Computed values

| Crystal | Case | Functional | Remark | Result |
|---|---|---|---|---|
| clean (110) facet of W | reaction Al(iBu)3 → Al(iBu)2* + iBu* (Al(iBu)3 = triisobutylaluminium) at a full inhibitor layer of aniline (bound by aniline → C6H6N* + ½ H2; 2.7 per nm²), less one molecule per cell,, 1.48 nm² surface unit cell, gas-phase pressure of 10 Pa | transition-state theory on r²SCAN+rVV10 | not checked against measurements; from a constrained structure, not a true saddle; the product can fall back, so it assumes a further step that takes 1 s; with estimated vibrations | log10 of the site-normalised net rate (s⁻¹) at 150 °C, parallel reactions not considered 1.9; log10 of the site-normalised net rate (s⁻¹) at 250 °C, parallel reactions not considered 1.3; log10 of the site-normalised net rate (s⁻¹) at 350 °C, parallel reactions not considered 0.0 |
| clean TiN(100) surface | reaction [C4H10Si]H* + MoCl5 → [C4H10Si]MoCl4* + HCl at a full inhibitor layer of butylsilane (bound by SiH3(nBu) → SiC4H11* + ½ H2; 5.6 per nm²), less one molecule per cell,, 1.78 nm² periodic slab model | optB88-vdW//r²SCAN+rVV10 | not checked against measurements; a lower path may exist; from a constrained structure, not a true saddle; other bonds change too; the adsorbed precursor is ionized, so this holds only at about one per cell; the true top may be higher | energy barrier with respect to the adsorbed state 3.39 eV |
| amorphous HfO2 with 6.7 OH per nm² | reaction O-[C3H9Si]* + InCp → O-In* + [C3H9Si]C5H5 (InCp = (cyclopentadienyl)indium) at a full inhibitor layer of (dimethylamino)trimethylsilane (bound by SiMe3(NMe2) + H* → SiC3H9* + C2H7N; 2.5 per nm²), 1.19 nm² cell | optB88-vdW//r²SCAN+rVV10 | not checked against measurements; a higher saddle may lie on the way; from a constrained structure, not a true saddle; one patch of a glass that a learned potential made | apparent activation energy relative to the separated reactants 1.98 eV; energy barrier with respect to the adsorbed state 2.79 eV |
| hexagonal-phase La<sub>2</sub>O<sub>3</sub>(0001) hydroxylated to 10.0 OH groups/nm² | tetrakis(dimethylamido)hafnium adsorbed on a full inhibitor layer of aniline (bound by aniline + OH* → C6H6N* + H2O; 3.3 per nm²), less one molecule per cell,, 1.20 nm² surface unit cell, gas-phase pressure of 10 Pa | transition-state theory on r²SCAN+rVV10 | not checked against measurements; the slab has a lower form; the surface has many forms, and lower ones may exist; with estimated vibrations | log10(θ) at adsorption-desorption equilibrium for the intact molecule, 250 °C, reactions ignored -7.2 |
| dimerized (100) face of Si<sub>0.5</sub>Ge<sub>0.5</sub> (2×1 reconstruction, every dimer atom singly H-terminated) | reaction Ge-H* + MoF6 → Ge-F* + MoHF5, 1.22 nm² periodic slab model | r²SCAN+rVV10 | this method missed its lab check on barriers; a higher saddle may lie on the way; an electron probably moves on adsorption; one random arrangement of the alloy; the path was followed in a higher electronic state | energy barrier with respect to the adsorbed state 0.96 eV |
| clean (0001) facet of Ru | H2 adsorbed on a full inhibitor layer of CF3COOH (bound by CF3COOH → C2O2F3* + ½ H2; 6.3 per nm²), 1.57 nm² periodic slab model | RPBE//r²SCAN+rVV10 | r2SCAN+rVV10 missed its lab check on layers' densities and losses | adsorption energy for molecular (undissociated) adsorption, negative if favourable 0.00 eV |
| non-crystalline TiO<sub>2</sub> with 4.1 surface OH groups per square nanometer | reaction Mo(C6H6)2 → Mo(C6H6)* + C6H6, 1.46 nm² surface unit cell, gas-phase pressure of 10 Pa | transition-state theory on r²SCAN+rVV10 | this method missed its lab check on sticking probabilities; a lower path may exist; a spin crossing wasn't calculated; a structure isn't fully relaxed; an electron probably moves on adsorption; one patch of a glass that a learned potential made; the adsorbed molecule is an ion; the saddle covers only part of the step; the saddle may be that of another motion | log10 of the site-normalised net rate (s⁻¹) at 150 °C, parallel reactions not considered 0.5; log10 of the site-normalised net rate (s⁻¹) at 250 °C, parallel reactions not considered 1.8; log10 of the site-normalised net rate (s⁻¹) at 350 °C, parallel reactions not considered 1.6; log10 of the site-normalised net rate (s⁻¹) at 450 °C, parallel reactions not considered 1.5 |
| amorphous SiO2 with 4.1 OH per nm² | reaction [C6H5O]* + MoCl5 → Cl* + [C6H5O]MoCl4 at a full inhibitor layer of phenol (bound by phenol + OH* → C6H5O* + H2O; 4.1 per nm²), less one molecule per cell,, 1.45 nm² cell | r²SCAN+rVV10 | an unconfirmed saddle; one patch of a glass that a learned potential made; the slab has a lower form | length of the reacting Mo–O bond in the transition-state structure 2.18 angstrom; length of the reacting Cl–Si bond in the transition-state structure 2.61 angstrom; length of the reacting Mo–Cl bond in the transition-state structure 2.47 angstrom; length of the reacting O–Si bond in the transition-state structure 1.78 angstrom |
| amorphous WO3 with 4.1 OH per nm² (a model of tungsten's native oxide), carrying the product of Mo(C6H6)2 → Mo(C6H6)* + C6H6 | reaction Mo(C6H6)* + H2 → MoH(C6H6)* + H* (with that H on an atom that held the fragment), 1.46 nm² periodic slab model | optB88-vdW//r²SCAN+rVV10 | not checked against measurements; one patch of a glass that a learned potential made; the precursor's own reaction is doubtful | ΔE, separated reactants → adsorbed products 0.30 eV |
| β-Si<sub>3</sub>N<sub>4</sub>(0001) terminated with 6.0 Cl/nm² and 6.0 NH/nm² | tricarbonyl(2,3-dimethylbutadiene)ruthenium adsorbed, 1.50 nm² periodic slab model | r²SCAN+rVV10 | not checked against measurements | adsorption energy for molecular (undissociated) adsorption, negative if favourable -0.48 eV |
| model native oxide of Mo: a-MoO<sub>3</sub>, 4.1 OH nm⁻² | reaction [C2H5O]* + MoO2Cl2 → Cl* + [C2H5O]MoO2Cl at a full inhibitor layer of ethanol (bound by EtOH + OH* → C2H5O* + H2O; 3.4 per nm²), 1.46 nm² periodic slab model | rev-vdW-DF2//r²SCAN+rVV10 | not checked against measurements; one patch of a glass that a learned potential made | ΔE, separated reactants → adsorbed products -0.51 eV; overall energy change of reaction from isolated reactants to isolated products 0.14 eV |
| (2×1)-reconstructed Si(100) with each dimer capped by one OH and one H (OH groups all on the same side of the row) | reaction O-[C3H9Si]* + HfCl4 → O-HfCl3* + [C3H9Si]Cl at a full inhibitor layer of (dimethylamino)trimethylsilane (bound by SiMe3(NMe2) + H* → SiC3H9* + C2H7N; 3.4 per nm²), 1.18 nm² periodic slab model | optB88-vdW//r²SCAN+rVV10 | not checked against measurements; from a constrained structure, not a true saddle | apparent activation energy relative to the separated reactants 3.04 eV; energy barrier with respect to the adsorbed state 3.47 eV |
| non-crystalline Al<sub>2</sub>O<sub>3</sub> with 7.2 surface OH groups per square nanometer | reaction O-[C3H9Si]* + MoO2(acac)2 → O-MoO(acac)2(O[C3H9Si])* (MoO2(acac)2 = bis(acetylacetonato)dioxomolybdenum) at a full inhibitor layer of (dimethylamino)trimethylsilane (bound by SiMe3(NMe2) + H* → SiC3H9* + C2H7N; 2.7 per nm²), less one molecule per cell,, 1.11 nm² surface unit cell, gas-phase pressure of 10 Pa | transition-state theory on ωB97M-V//r²SCAN+rVV10 | not checked against measurements; an unconfirmed saddle; crowded by its periodic images; one patch of a glass that a learned potential made; the slab has a lower form; with estimated vibrations | log10 of the site-normalised net rate (s⁻¹) at 150 °C, parallel reactions not considered -17.9; log10 of the site-normalised net rate (s⁻¹) at 250 °C, parallel reactions not considered -13.5; log10 of the site-normalised net rate (s⁻¹) at 350 °C, parallel reactions not considered -11.9 |
| clean (110) facet of Mo | reaction MoO2Cl2 → MoO2Cl* + Cl* at a full inhibitor layer of pinacolborane (bound by HBpin → BC6H12O2* + ½ H2; 2.6 per nm²), 1.54 nm² periodic slab model | rev-vdW-DF2//r²SCAN+rVV10 | not checked against measurements; other bonds change too | ΔE, separated reactants → adsorbed products -2.90 eV |
| bare Ge(100) in the p(2×2) buckled-dimer reconstruction | reaction Si3H8 → SiH2(SiH3)* + SiH3*, 1.28 nm² surface unit cell, gas-phase pressure of 10 Pa | transition-state theory on optB88-vdW//r²SCAN+rVV10 | r2SCAN+rVV10 missed its lab check on sticking probabilities; a lower path may exist; with estimated vibrations | log10[k(250 °C)/s⁻¹] for the adsorbed precursor state reacting 4.1 |
| bare Cu(111) | reaction HfCl4 → HfCl3* + Cl* at a full inhibitor layer of CF3C2H4SH (bound by CF3C2H4SH → C3H4SF3* + ½ H2; 6.1 per nm²), less one molecule per cell,, 1.48 nm² cell | rev-vdW-DF2//r²SCAN+rVV10 | not checked against measurements; the inhibitors move aside, over an unknown barrier; the reference layer relaxed to a lower form; the top may be a constrained point on the way into the layer | apparent activation energy relative to the separated reactants 1.42 eV; energy barrier with respect to the adsorbed state 1.77 eV; shift of the transition-state energy by the inhibitor, inhibited less uninhibited surface, each at its best site 2.06 eV |
| OH-covered wurtzite CoO(0001) (5.7 bridging OH/nm²) as a model for the native oxide on Co | reaction O-H* + Mo(C6H6)2 → O-Mo(C6H6)(C6H6·H)*, 1.40 nm² periodic slab model | optB88-vdW//r²SCAN+rVV10 | r2SCAN+rVV10 missed its lab check on barriers; a lower path may exist; a structure isn't fully relaxed; this method nearly closes the oxide's gap | apparent activation energy relative to the separated reactants 0.69 eV |